We ran PBEsol+DMFT on Sr2OsRuFe2Si4 (C222) (remark: not the ground state) and found that its long-time d-shell moment in the paramagnet (maximum over sites) is 1.243 μB, its max. d-shell μ$_{inst}$ is 2.038 μB and its quasiparticle mass enhancement is 2.201.

We ran PBEsol+DMFT on PdNaO$_6$Br (P312) and found that its long-time d-shell moment in the paramagnet (maximum over sites) is 0.029 μB and its max. d-shell μ$_{inst}$ is 1.121 μB.

We ran PBEsol+DMFT on CoIr$_2$Ru$_2$ (Immm) and found that its long-time d-shell moment in the paramagnet (maximum over sites) is 0.474 μB, its max. d-shell μ$_{inst}$ is 1.578 μB and its quasiparticle mass enhancement is 1.390.

When ZnAu$_2$Ni (Fm-3m) is calculated with PBEsol+DMFT, the long-time d-shell moment in the paramagnet (maximum over sites) is 0.224 μB, the max. d-shell μ$_{inst}$ is 0.976 μB and the quasiparticle mass enhancement is 1.691.

We ran PBEsol+DMFT on CoLa (Cmcm) and found that its long-time d-shell moment in the paramagnet (maximum over sites) is 0.515 μB, its max. d-shell μ$_{inst}$ is 1.509 μB and its quasiparticle mass enhancement is 1.930.

When GaAl$_2$Mn$_6$V$_3$ (Immm) is calculated with PBEsol+DMFT, the long-time d-shell moment in the paramagnet (maximum over sites) is 1.586 μB, the max. d-shell μ$_{inst}$ is 2.551 μB and the quasiparticle mass enhancement is 3.013.

When PtPdAgGa (P4mm) (on the lattice of PtPdAgAl) is calculated with PBEsol+DMFT, the long-time d-shell moment in the paramagnet (maximum over sites) is 0.021 μB, the max. d-shell μ$_{inst}$ is 0.674 μB and the quasiparticle mass enhancement is 1.007.

When layered perovskite VSr$_2$O$_4$ (+3% equibiaxial strain in (001), other strain components zero) is calculated with PBEsol+DMFT, the long-time d-shell moment in the paramagnet (maximum over sites) is 0.777 μB, the max. d-shell μ$_{inst}$ is 1.576 μB and the quasiparticle mass enhancement is 2.271.